DFT results

DFT (r2SCAN) predicts that ordered MgZn0.25Cd0.75LaIn (P-43m, cubic) has a ΔE_mix vs. F-43m MgLaZnIn and F-43m MgLaCdIn of -0.007 meV atom⁻¹.